- ZrN [Fm-3m], interstitial S, S takes a site of N and pushes that atom out, under 1 bar each of H2S and H2, if no compound forms: RPBE on rescaled r²SCAN geometries (remark: not checked against measurements; the lowest interstitial has a host atom off its site, which may take a high barrier to reach; in the undisturbed crystal it would dissolve less, bind to vacancies much more strongly and perhaps move faster; the small cell strains the interstitial, raising its energy) log₁₀ solubility of S (S/host atomic ratio) at 100 °C -74.6, log₁₀ solubility of S (S/host atomic ratio) at 400 °C -42.2, log₁₀ solubility of S (S/host atomic ratio) at 800 °C -27.0
- TaN [P-6m2, hexagonal], interstitial S atom, S_N plus the kicked-out N atom, p_S2 = 1 bar, competing compounds not considered: r2SCAN meta-GGA (remark: not checked against measurements; the small cell strains the interstitial, raising its energy) log₁₀ solubility of S (S/host atomic ratio) at 100 °C -88.6, log₁₀ solubility of S (S/host atomic ratio) at 400 °C -51.4, log₁₀ solubility of S (S/host atomic ratio) at 800 °C -34.0
- TiSi2 [Cmcm, orthorhombic], interstitial S atom, 1 bar S2 atmosphere, in the absence of compound formation: RPBE on rescaled r²SCAN geometries (remark: not checked against measurements) log₁₀ solubility of S (S/host atomic ratio) at 100 °C -62.1, log₁₀ solubility of S (S/host atomic ratio) at 400 °C -36.6, log₁₀ solubility of S (S/host atomic ratio) at 800 °C -24.8
- ZrSi2 [Cmcm, orthorhombic], interstitial S atom, S_Si plus the kicked-out Si atom, p_S2 = 1 bar, competing compounds not considered: RPBE on rescaled r²SCAN geometries (remark: not checked against measurements) log₁₀ solubility of S (S/host atomic ratio) at 100 °C -42.4, log₁₀ solubility of S (S/host atomic ratio) at 400 °C -25.5, log₁₀ solubility of S (S/host atomic ratio) at 800 °C -17.6